Crystal & System & Functional & Remark & C_Q(⁶⁷Zn) [MHz] \\
\hline
amorphous InGaZnO4 & Zn atom (bonded to 4 O; 3.46 Å from the defect) at interstitial H (charge +1; as a hydroxyl; nearest metals Zn at 2.4 Å, In at 2.7 Å, In at 2.9 Å, Zn at 2.9 Å and In at 2.9 Å) & LAK on r2SCAN geometries & such values missed their lab check; a learned potential made the glass; includes a lasting rearrangement of the glass & 18.9 \\